DFT results

With r2SCAN+rVV10, we obtain for a free-standing (0001) film of 4 cation layers cut from hexagonal (P-3m1) La2O3 (indexed on a 3.9 × 3.9 × 6.1 Å cell, 2×2 cell, with 3 HF taken up on each face per 53 Å² cell) (remark: not checked against measurements; the film left that phase as it relaxed, and what it became depends on the search; the phase may yet survive in DFT) a mean cation–F bond length for 3-coordinate F at the surface of 2.59 Å, an average Bader charge of 3-fold coordinated surface F of -0.84 e, a mean cation–O bond length for 3-coordinate O at the surface of 2.32 Å, an average Bader charge of 3-fold coordinated surface O of -1.33 e, a mean cation–O bond length for 4-coordinate O at the surface of 2.42 Å and an average Bader charge of 4-fold coordinated surface O of -1.35 e.